DFT results

intermetallic ThTl$_{3}$ in Pm$\bar{3}$m, cubic
functional: r2SCAN
volume: 27.7 Å³ per atom

hexagonal titanium diboride
functional: r2SCAN
highest zone-centre line's slope with pressure: 4.25 cm⁻¹ per GPa
highest zone-centre line's Grüneisen parameter: 1.23
highest Raman-active line's slope with pressure: 4.25 cm⁻¹ per GPa
least Grüneisen parameter of a zone-centre line above 50 cm⁻¹: 0.92
bulk modulus under hydrostatic pressure: 258 GPa
highest vibration at Γ, without the longitudinal shift: 890 cm⁻¹

CsTaO3 in Pm-3m
functional: r2SCAN, of the electrons alone, at long wavelengths
refractive index: 2.387
birefringence: 0.000

cesium barium phosphide (CsBaP) in P4/nmm, tetragonal
functional: HSE06
computed band gap: 1.62 eV

scandium platinum beryllium silicide (Sc$_{3}$PtBe$_{3}$Si$_{2}$) in P$\bar{6}$2m, hexagonal
functional: phonons alone in r2SCAN, at 300 K
mean free path of electrons at 300 K in r2SCAN: 7.4 nm

CuZnSn3P5 in P21
functional: r2SCAN+rVV10
formation energy: -0.16 eV per atom

lutetium iridium beryllium boride (LuIr$_{2}$BeB) in Cmcm, orthorhombic
functional: r2SCAN
density: 13.89 g/cm³
energy above competing phases: 18 meV/atom
cohesive energy: 6.47 eV/atom
states at Fermi level: 0.19 per eV per atom

lanthanum thorium beryllium silicide (LaThBeSi$_{3}$) in Pmm2, orthorhombic
functional: r2SCAN+rVV10
volume: 20.1 Å³ per atom

magnesium niobium molybdenum hydride (MgNb$_{2}$MoH$_{4}$) in P4/mmm, tetragonal
functional: r2SCAN
volume: 10.3 Å³ per atom

rhombohedral barium titanium oxide
functional: r2SCAN
density: 5.94 g/cm³
energy above competing phases: -41 meV/atom
cohesive energy: 6.46 eV/atom
experiment: BaTiO3 (phase not stated): density = 5.9 g/cm³ (described as isotropic)

ThCO$_{4}$ in I4$_{1}$/amd, tetragonal
functional: r2SCAN
magnetic moment: 0.00 μB per atom

MgZr$_{2}$CF$_{4}$ in P$\bar{3}$m1, trigonal
functional: r2SCAN+rVV10, for the best-conducting or the mean polarisation
energy of the lowest plasmon for the best-conducting or the mean polarisation: 2.63 eV